Formula & Space group & Case & Functional & Remark & Result \\
\hline
m-HfO$_2$ & - & Cd-for-Hf substitution & DFT (r2SCAN) & - & nearest-neighbour Cd–O distance, charge state 0 2.17 angstrom; off-center displacement of Cd (charge state 0) 0.20 angstrom; nearest-neighbour Cd–O distance, charge state -1 2.16 angstrom; off-center displacement of Cd (charge state -1) 0.08 angstrom \\
ZnInGaO$_4$ & R3m & Cd-for-Zn substitution & hybrid DFT (HSE06) & this charge state isn't settled & nearest-neighbour Cd–O distance, charge state +1 2.09 angstrom; off-center displacement of Cd (charge state +1) 0.06 angstrom; nearest-neighbour Cd–O distance, charge state 0 2.11 angstrom; off-center displacement of Cd (charge state 0) 0.01 angstrom \\
ZrO2 & Pca21 & Cd on Zr's site & DFT (r2SCAN) & - & nearest-neighbour Cd–O distance, charge state 0 2.13 angstrom; off-center displacement of Cd (charge state 0) 0.07 angstrom; nearest-neighbour Cd–O distance, charge state -1 2.13 angstrom; off-center displacement of Cd (charge state -1) 0.10 angstrom \\
B-Ta$_2$O$_5$ & - & Cd-for-Ta substitution & hybrid DFT (HSE06) & - & nearest-neighbour Cd–O distance, charge state -3 2.12 angstrom; off-center displacement of Cd (charge state -3) 0.08 angstrom \\
MgO & - & Cd-for-Mg substitution & DFT (r2SCAN) & this charge state isn't settled & nearest-neighbour Cd–O distance, charge state +2 2.17 angstrom; off-center displacement of Cd (charge state +2) 0.00 angstrom \\